Task: estimate the MACE-MPA-0 (machine-learned potential) result for monoclinic Ti4PAsBiSb (#10) (-1.5% biaxial strain in the (001) plane).
Answer: strain-induced change in total energy 3.501 meV/atom and average in-plane stress (σxx + σyy)/2 (tensile > 0) -2.002 GPa

Q: What does MACE-MPA-0 (machine-learned potential) give for tetragonal Cu2MgGeTe4 (#121) (+1.5% biaxial strain in the (001) plane)?
A: The strain-induced change in total energy is 1.966 meV/atom and the average in-plane stress (σxx + σyy)/2 (tensile > 0) is 0.717 GPa.

Task: estimate the LDA result for IrAsTe (Pmn21) (+2% biaxial strain in the (100) plane, other dimensions held).
Answer: strain-induced change in total energy 16.15 meV/atom and average in-plane stress (σxx + σyy)/2 (tensile > 0) 6.122 GPa

Q: What does MACE-MPA-0 (machine-learned potential) give for delafossite CuGaO2 (R-3m) (+1.6% uniaxial strain along [0001])?
A: The strain-induced change in total energy is 3.046 meV/atom and the uniaxial stress (+ tensile, − compressive) is 5.305 GPa.